Relaxed structures from a DFT study of N on Te's site at the Te core of the 30° Shockley partial in CdTe (F-43m)

They can include metastable forms and reference structures, such as a clean host or a free molecule. Learned potentials proposed many of the starting structures, and made any amorphous part.

The defect in the dipole's cell (Cd288NTe287, charge -1), relaxed in r2SCAN:
576
Lattice="24.8616 -22.7179 1.0841 23.4425 22.7179 -1.3517 0 0 18.5481" pbc="T T T"
Cd 33.187 11.896 -0.661
Cd 17.088 11.751 -0.556
Te 17.125 14.619 -0.553
Te 27.881 7.086 -0.457
Cd 22.442 7.958 -0.453
Cd 30.535 8.068 -0.529
Te 22.467 10.815 -0.491
Te 30.527 10.892 -0.549
Cd 25.14 11.785 -0.489
Te 25.177 14.629 -0.462
Cd 19.819 15.551 -0.473
Cd 27.857 15.608 -0.503
Cd 27.935 4.253 -0.362
Te 19.886 18.405 -0.39
Te 27.919 18.441 -0.419
Cd 22.587 19.37 -0.372
Te 30.867 -0.51 -0.133
Cd 16.767 0.167 -0.08
Cd 25.477 0.459 -0.141
Cd 33.475 0.515 -0.135
N 14.867 -0.7 0.045
Te 20.324 -4.238 0.135
Cd 31.093 -3.351 0.106
Cd 22.975 -3.316 0.063
Te 36.62 -4.21 0.202
Te 17.757 -8.025 0.346
Cd 36.598 -7.099 0.32
Cd 15.037 -2.765 0.41
Cd 12.447 -7.012 0.631
Cd 39.331 -3.387 0.606
Te 9.767 -8.012 0.741
Te 12.497 -4.23 0.729
Cd 7.168 -3.284 0.854
Te 7.285 -0.453 0.944
Te 39.592 -0.506 0.912
Te 47.597 -0.501 0.853
Cd 44.951 0.467 0.917
Cd 4.649 0.493 1.075
Te 4.89 3.329 1.321
Cd 7.625 4.231 1.332
Cd 39.951 4.379 1.324
Te 7.662 7.093 1.436
Te 39.927 7.178 1.408
Cd 10.382 7.969 1.55
Cd 13.675 0.087 1.6
Cd 37.23 0.757 1.566
Te 13.117 3.077 1.565
Te 37.249 3.512 1.637
Cd 34.531 8.134 1.628
Te 34.53 10.939 1.646
Cd 13.069 11.779 1.637
Te 15.752 7.01 1.722
Cd 15.74 4.131 1.754
Te 31.894 7.114 1.785
Cd 18.429 7.948 1.808
Te 18.441 10.815 1.766
Te 26.501 10.857 1.827
Cd 21.12 11.762 1.823
Cd 29.17 11.833 1.772
Te 21.158 14.615 1.844
Te 29.19 14.661 1.808
Te 21.229 3.269 1.92
Cd 31.923 4.294 1.867
Te 23.842 7.062 1.869
Cd 26.507 8.02 1.857
Cd 23.843 15.576 1.857
Te 23.907 18.42 1.94
Cd 26.599 19.399 1.904
Te 29.299 3.29 1.962
Cd 23.883 4.217 1.959
Te 18.751 -0.485 2.134
Te 26.856 -0.493 2.185
Te 34.864 -0.503 2.196
Cd 21.386 0.421 2.16
Cd 29.5 0.463 2.169
Cd 24.408 -18.447 2.44
Te 24.368 -4.256 2.383
Te 32.492 -4.267 2.44
Cd 27.031 -3.327 2.372
Te 21.718 -19.422 2.514
Te 24.472 -15.61 2.528
Cd 27.163 -14.661 2.498
Te 27.175 -11.817 2.524
Cd 29.864 -10.89 2.537
Te 21.774 -8.026 2.543
Te 29.848 -8.038 2.495
Cd 24.442 -7.087 2.486
Cd 32.536 -7.132 2.548
Cd 35.181 -3.374 2.484
Cd 18.948 -3.272 2.47
Cd 19.173 -14.61 2.622
Te 35.245 -11.873 2.618
Cd 21.817 -10.848 2.569
Te 16.327 -4.27 2.569
Te 19.141 -11.796 2.666
Te 37.945 -8.057 2.653
Cd 16.419 -7.054 2.671
Cd 40.644 -7.163 2.847
Cd 13.771 -10.842 2.852
Te 13.759 -8.043 2.922
Te 40.7 -4.291 2.924
Cd 43.418 -3.371 3.014
Cd 11.149 -3.246 3.03
Cd 8.424 -7.068 3.062
Te 8.462 -4.254 3.159
Te 43.596 -0.519 3.226
Te 11.277 -0.443 3.229
Cd 40.985 0.512 3.238
Cd 8.652 0.488 3.257
Te 3.289 -0.476 3.383
Cd 0.641 0.476 3.446
Te 41.184 3.316 3.626
Te 8.961 3.318 3.659
Cd 38.588 8.121 3.742
Cd 11.749 4.113 3.807
Te 11.707 7.003 3.875
Te 35.899 7.211 3.937
Cd 35.85 4.418 3.97
Cd 14.395 7.931 4.035
Te 14.405 10.816 3.966
Cd 33.178 11.875 3.974
Te 17.193 3.244 4.119
Te 19.807 7.053 4.144
Cd 30.531 8.059 4.106
Te 22.476 10.841 4.146
Te 30.517 10.883 4.086
Cd 17.089 11.748 4.079
Cd 25.152 11.798 4.147
Te 17.126 14.617 4.084
Cd 27.858 15.612 4.132
Te 33.279 3.319 4.193
Cd 19.845 4.196 4.225
Te 27.877 7.082 4.176
Cd 22.479 7.992 4.185
Te 25.177 14.638 4.174
Cd 19.819 15.549 4.163
Te 19.886 18.404 4.247
Te 27.905 18.444 4.216
Te 25.284 3.292 4.287
Cd 27.933 4.249 4.271
Cd 22.585 19.37 4.265
Te 14.909 -0.555 4.41
Te 22.833 -0.486 4.48
Te 30.865 -0.509 4.503
Cd 17.519 0.398 4.525
Cd 25.478 0.46 4.485
Cd 33.475 0.515 4.502
Cd 28.423 -18.45 4.727
Te 28.413 -4.263 4.702
Cd 22.999 -3.311 4.698
Cd 31.089 -3.349 4.741
Te 25.719 -19.406 4.753
Cd 20.43 -18.433 4.84
Te 28.492 -15.603 4.814
Cd 31.198 -14.683 4.838
Cd 25.829 -10.872 4.841
Te 25.801 -8.034 4.807
Cd 28.477 -7.107 4.805
Te 20.351 -4.26 4.764
Te 36.619 -4.212 4.839
Te 20.469 -15.607 4.933
Cd 23.152 -14.647 4.851
Te 23.149 -11.814 4.885
Te 31.213 -11.824 4.858
Cd 33.915 -10.925 4.936
Te 33.913 -8.05 4.875
Cd 20.422 -7.076 4.867
Cd 15.073 -3.294 4.935
Cd 17.8 -10.849 4.996
Te 17.763 -8.04 4.985
Cd 36.596 -7.102 4.955
Te 15.121 -11.791 5.158
Cd 12.423 -7.07 5.249
Cd 39.331 -3.388 5.244
Te 12.413 -4.276 5.346
Te 9.74 -8.033 5.376
Cd 7.154 -3.29 5.481
Te 47.596 -0.501 5.491
Te 7.27 -0.457 5.576
Te 39.593 -0.507 5.552
Cd 44.951 0.468 5.555
Cd 4.636 0.495 5.712
Cd 12.553 0.268 5.755
Te 4.891 3.33 5.957
Cd 7.628 4.238 5.98
Cd 39.951 4.376 5.962
Te 39.927 7.176 6.047
Te 7.664 7.097 6.077
Cd 37.23 0.755 6.206
Te 13.046 3.153 6.158
Cd 10.394 7.936 6.209
Te 37.248 3.51 6.276
Cd 34.532 8.132 6.265
Te 34.532 10.939 6.283
Cd 13.065 11.781 6.271
Cd 15.751 4.052 6.412
Te 15.74 6.961 6.363
Te 31.894 7.114 6.422
Te 18.434 10.809 6.405
Cd 29.173 11.832 6.41
Te 29.182 14.659 6.446
Cd 31.922 4.294 6.503
Te 23.857 7.074 6.508
Cd 18.405 7.939 6.451
Cd 26.521 8.026 6.496
Te 26.503 10.862 6.465
Cd 21.114 11.759 6.462
Te 21.155 14.614 6.482
Cd 23.84 15.576 6.496
Cd 26.595 19.399 6.545
Te 21.261 3.292 6.564
Te 29.298 3.291 6.598
Cd 23.918 4.232 6.6
Te 23.904 18.42 6.579
Te 26.853 -0.49 6.819
Te 34.862 -0.503 6.834
Cd 21.504 0.458 6.803
Cd 29.499 0.464 6.806
Te 18.873 -0.485 6.879
Te 24.372 -4.255 7.024
Cd 27.036 -3.324 7.011
Cd 24.404 -18.445 7.075
Cd 27.16 -14.658 7.132
Te 29.845 -8.035 7.13
Cd 24.445 -7.088 7.125
Te 32.489 -4.264 7.075
Cd 35.179 -3.373 7.12
Cd 18.989 -3.308 7.074
Te 21.714 -19.42 7.152
Te 24.469 -15.608 7.165
Te 27.172 -11.814 7.16
Cd 21.819 -10.851 7.21
Cd 29.86 -10.887 7.169
Te 21.776 -8.027 7.188
Cd 32.533 -7.128 7.179
Cd 19.175 -14.615 7.263
Te 35.249 -11.895 7.26
Te 19.143 -11.8 7.31
Te 37.945 -8.056 7.289
Cd 16.425 -7.085 7.311
Te 16.361 -4.288 7.275
Cd 13.771 -10.84 7.487
Cd 40.645 -7.163 7.483
Te 13.755 -8.037 7.556
Te 40.702 -4.291 7.561
Cd 8.415 -7.073 7.702
Cd 43.42 -3.371 7.652
Cd 11.107 -3.215 7.651
Te 8.439 -4.26 7.793
Te 43.6 -0.519 7.865
Cd 8.67 0.421 7.891
Cd 40.989 0.513 7.877
Te 3.288 -0.476 8.025
Te 11.263 -0.478 8.097
Cd 0.639 0.476 8.084
Te 8.937 3.279 8.303
Te 41.185 3.317 8.265
Cd 38.586 8.123 8.378
Cd 11.717 4.019 8.491
Te 11.711 6.944 8.532
Cd 35.849 4.418 8.607
Te 35.899 7.212 8.575
Te 14.402 10.813 8.598
Cd 33.181 11.876 8.611
Cd 14.382 7.929 8.657
Cd 30.538 8.062 8.745
Te 30.52 10.886 8.724
Cd 17.086 11.751 8.716
Te 17.125 14.619 8.721
Te 17.196 3.227 8.778
Te 33.278 3.32 8.83
Te 19.809 7.052 8.777
Te 27.883 7.086 8.817
Cd 22.48 7.995 8.82
Te 22.478 10.843 8.783
Cd 25.154 11.8 8.785
Te 25.178 14.64 8.812
Cd 19.82 15.552 8.801
Cd 27.858 15.614 8.771
Te 25.296 3.295 8.933
Cd 19.847 4.194 8.862
Cd 27.944 4.254 8.912
Te 19.888 18.407 8.885
Te 27.906 18.447 8.856
Cd 22.589 19.372 8.907
Te 14.866 -0.562 8.95
Te 22.861 -0.481 9.147
Te 30.858 -0.508 9.144
Cd 25.507 0.464 9.136
Cd 33.469 0.515 9.14
Cd 17.449 0.37 9.21
Te 28.413 -4.262 9.343
Cd 23.006 -3.311 9.339
Te 25.715 -19.406 9.387
Cd 28.417 -18.449 9.357
Te 28.488 -15.602 9.447
Te 25.8 -8.031 9.449
Cd 28.478 -7.107 9.444
Te 20.352 -4.251 9.41
Cd 31.09 -3.348 9.38
Cd 20.431 -18.43 9.481
Cd 31.188 -14.672 9.47
Cd 23.154 -14.646 9.492
Te 23.149 -11.813 9.528
Te 31.211 -11.816 9.491
Cd 25.83 -10.87 9.482
Te 33.913 -8.04 9.506
Cd 20.424 -7.072 9.511
Te 36.619 -4.209 9.475
Te 20.469 -15.603 9.578
Cd 17.802 -10.852 9.639
Cd 33.911 -10.911 9.557
Te 17.765 -8.04 9.634
Cd 36.599 -7.099 9.591
Cd 15.052 -3.246 9.626
Te 15.12 -11.787 9.794
Cd 12.425 -7.064 9.892
Cd 39.332 -3.388 9.88
Te 9.743 -8.031 10.011
Te 12.4 -4.272 9.967
Cd 7.151 -3.28 10.126
Te 47.607 -0.499 10.137
Te 39.591 -0.506 10.187
Te 7.26 -0.448 10.239
Cd 44.959 0.465 10.194
Cd 4.624 0.494 10.36
Te 4.876 3.331 10.593
Cd 7.602 4.251 10.599
Cd 39.952 4.382 10.6
Te 7.656 7.108 10.706
Te 39.927 7.182 10.685
Cd 37.229 0.759 10.841
Cd 10.376 7.978 10.807
Te 13.118 3.176 10.866
Te 37.249 3.514 10.913
Cd 34.533 8.134 10.904
Te 34.532 10.941 10.922
Cd 13.071 11.783 10.906
Te 15.76 7.031 10.997
Te 18.444 10.832 11.042
Cd 29.176 11.836 11.049
Cd 15.78 4.155 11.052
Cd 31.923 4.295 11.143
Te 23.855 7.077 11.146
Te 31.896 7.115 11.062
Cd 18.437 7.968 11.088
Cd 26.521 8.028 11.134
Te 26.506 10.865 11.103
Cd 21.126 11.772 11.1
Te 21.162 14.625 11.12
Te 29.189 14.664 11.083
Cd 23.848 15.582 11.136
Cd 13.596 0.297 11.246
Te 21.257 3.297 11.205
Te 29.299 3.292 11.241
Cd 23.916 4.235 11.24
Te 23.913 18.426 11.219
Cd 26.606 19.404 11.19
Te 18.867 -0.483 11.534
Te 26.848 -0.488 11.48
Te 34.863 -0.501 11.469
Cd 21.502 0.465 11.457
Cd 29.496 0.465 11.451
Cd 24.409 -18.447 11.715
Te 24.37 -4.25 11.67
Te 32.491 -4.266 11.712
Cd 19.002 -3.305 11.737
Cd 27.036 -3.323 11.652
Te 21.719 -19.422 11.788
Te 24.474 -15.61 11.802
Cd 27.165 -14.661 11.772
Te 27.177 -11.817 11.797
Cd 29.865 -10.889 11.81
Te 21.771 -8.019 11.834
Te 29.849 -8.037 11.767
Cd 24.442 -7.084 11.767
Cd 32.537 -7.131 11.818
Cd 35.18 -3.372 11.757
Cd 19.172 -14.601 11.905
Te 35.245 -11.866 11.885
Cd 21.816 -10.844 11.85
Te 37.947 -8.054 11.925
Te 16.367 -4.282 11.918
Te 19.137 -11.785 11.962
Cd 16.426 -7.086 11.962
Cd 13.772 -10.842 12.126
Cd 40.646 -7.162 12.122
Te 13.756 -8.037 12.194
Te 40.702 -4.29 12.197
Cd 8.422 -7.069 12.339
Cd 43.42 -3.371 12.289
Cd 11.14 -3.268 12.319
Te 8.451 -4.253 12.428
Te 43.598 -0.519 12.499
Cd 8.602 0.526 12.548
Cd 40.987 0.514 12.51
Te 11.211 -0.468 12.631
Te 3.308 -0.472 12.69
Cd 0.656 0.474 12.732
Te 8.949 3.345 12.924
Te 41.185 3.317 12.9
Cd 38.589 8.132 13.017
Cd 11.718 4.18 13.107
Cd 35.851 4.424 13.245
Te 11.699 7.053 13.152
Te 35.902 7.218 13.213
Te 14.407 10.831 13.24
Cd 14.398 7.949 13.31
Cd 33.181 11.88 13.251
Te 17.199 3.272 13.415
Te 19.812 7.067 13.421
Cd 30.533 8.062 13.383
Te 22.482 10.849 13.422
Te 30.52 10.887 13.363
Cd 17.093 11.755 13.36
Cd 25.158 11.805 13.424
Te 17.128 14.623 13.36
Cd 19.822 15.553 13.441
Cd 27.869 15.62 13.412
Te 33.282 3.322 13.469
Cd 19.859 4.213 13.511
Te 27.878 7.084 13.456
Cd 22.485 8.001 13.462
Te 25.187 14.645 13.45
Te 19.889 18.407 13.523
Te 27.93 18.453 13.495
Cd 22.589 19.37 13.544
Te 25.284 3.294 13.575
Cd 27.934 4.251 13.552
Te 14.937 -0.515 13.738
Te 22.813 -0.473 13.822
Te 30.867 -0.508 13.78
Cd 25.466 0.462 13.788
Cd 33.476 0.517 13.777
Cd 17.558 0.457 13.888
Te 25.721 -19.406 14.028
Cd 28.424 -18.45 14.007
Te 28.416 -4.263 13.979
Cd 23.001 -3.301 13.984
Cd 31.092 -3.349 14.017
Cd 20.433 -18.434 14.114
Te 28.494 -15.603 14.089
Cd 31.198 -14.68 14.119
Cd 23.155 -14.646 14.126
Te 31.214 -11.822 14.132
Cd 25.833 -10.873 14.116
Te 25.804 -8.034 14.083
Te 33.914 -8.047 14.146
Cd 28.481 -7.108 14.08
Te 20.348 -4.242 14.069
Te 36.62 -4.21 14.111
Te 20.472 -15.607 14.208
Te 23.152 -11.814 14.161
Cd 33.915 -10.921 14.206
Cd 20.414 -7.064 14.157
Cd 36.598 -7.1 14.227
Cd 17.794 -10.813 14.288
Te 17.746 -8 14.306
Cd 15.052 -3.285 14.263
Te 15.122 -11.778 14.435
Cd 12.429 -7.073 14.534
Cd 39.331 -3.387 14.516
Te 12.404 -4.275 14.628
Te 9.744 -8.027 14.65
Cd 7.181 -3.273 14.77
Te 39.592 -0.506 14.822
Te 47.597 -0.501 14.769
Cd 44.952 0.467 14.828
Te 7.334 -0.442 14.918
Cd 4.686 0.489 15.017
Cd 12.596 0.322 15.107
Te 4.899 3.33 15.234
Cd 39.953 4.38 15.235
Cd 7.633 4.236 15.271
Te 39.929 7.18 15.32
Te 13.03 3.201 15.428
Te 7.665 7.097 15.357
Cd 37.231 0.759 15.477
Te 37.25 3.513 15.549
Cd 10.386 7.959 15.496
Cd 34.534 8.143 15.541
Cd 13.066 11.788 15.548
Te 15.735 6.977 15.636
Te 34.537 10.95 15.559
Cd 15.744 4.075 15.723
Te 31.897 7.119 15.698
Cd 18.407 7.935 15.737
Te 18.436 10.806 15.682
Te 26.505 10.861 15.741
Cd 21.116 11.757 15.741
Cd 29.175 11.837 15.687
Te 29.197 14.665 15.722
Cd 31.924 4.299 15.779
Te 23.848 7.067 15.786
Cd 26.513 8.024 15.773
Te 21.158 14.612 15.758
Cd 23.844 15.575 15.773
Cd 26.606 19.396 15.822
Te 21.235 3.283 15.851
Te 29.3 3.293 15.876
Cd 23.895 4.222 15.884
Te 23.912 18.419 15.854
Te 26.855 -0.492 16.104
Te 34.866 -0.502 16.107
Cd 21.385 0.444 16.13
Cd 29.5 0.466 16.083
Te 24.371 -4.255 16.305
Te 32.493 -4.265 16.349
Cd 27.035 -3.326 16.289
Te 18.729 -0.441 16.294
Te 21.718 -19.422 16.425
Cd 24.408 -18.447 16.352
Te 24.473 -15.61 16.438
Cd 27.163 -14.66 16.409
Te 27.176 -11.816 16.434
Cd 29.864 -10.889 16.446
Te 29.85 -8.037 16.404
Cd 24.445 -7.087 16.399
Cd 35.182 -3.373 16.394
Cd 18.943 -3.26 16.353
Cd 19.175 -14.61 16.535
Te 35.247 -11.878 16.537
Cd 21.82 -10.846 16.484
Te 21.776 -8.023 16.466
Cd 32.536 -7.129 16.453
Te 19.145 -11.796 16.583
Te 37.945 -8.051 16.563
Cd 16.398 -6.961 16.621
Te 16.301 -4.164 16.64
Cd 13.777 -10.821 16.766
Te 13.76 -8.018 16.841
Cd 40.645 -7.16 16.759
Te 40.701 -4.289 16.834
Cd 43.418 -3.37 16.926
Cd 8.431 -7.058 16.985
Cd 11.167 -3.221 16.996
Te 8.48 -4.245 17.072
Te 43.596 -0.518 17.136
Cd 40.985 0.513 17.148
Cd 8.833 0.404 17.222
Te 3.292 -0.479 17.302
Cd 0.645 0.477 17.358
Te 11.445 -0.485 17.474
Te 41.185 3.317 17.537
Te 8.968 3.279 17.578
Cd 38.588 8.127 17.651
Cd 11.743 4.044 17.805
Te 11.713 6.963 17.809
Te 35.9 7.214 17.848
Cd 35.85 4.421 17.88
Cd 14.385 7.937 17.939
Te 14.403 10.82 17.874
Te 17.101 3.099 18.045
Te 33.28 3.32 18.104
Cd 19.743 4.101 18.142
Te 19.778 6.984 18.052
Te 25.287 3.291 18.208
Te 22.833 -0.486 18.423
Cd 28.426 -18.452 18.637
Te 28.418 -4.266 18.615
Te 25.721 -19.406 18.663
Te 28.491 -15.604 18.724
Te 25.804 -8.035 18.719
Cd 28.481 -7.11 18.717
Cd 20.432 -18.434 18.752
Te 20.471 -15.607 18.844
Cd 31.192 -14.676 18.754
Cd 23.155 -14.648 18.763
Te 23.153 -11.816 18.797
Te 31.212 -11.819 18.769
Cd 25.833 -10.872 18.753
Cd 33.91 -10.909 18.841
Te 33.912 -8.039 18.784
Cd 20.413 -7.049 18.781
Cd 17.797 -10.833 18.903
Te 15.121 -11.785 19.068
